First-principles data

## Cs₂RbTiCl₆ (cesium rubidium titanium chloride) [C2/m]
r2SCAN+U+rVV10 results
hole mass 3° off [101̄]: 10 mₑ
hole effective mass along b: 13 mₑ
hole effective mass at 22° from the c* axis: 36 mₑ

## CaPtSb (calcium platinum antimonide) [P6̄m2]
r²SCAN results
NN Pt–Sb separation: 2.60 Å
NN Ca–Sb separation: 3.32 Å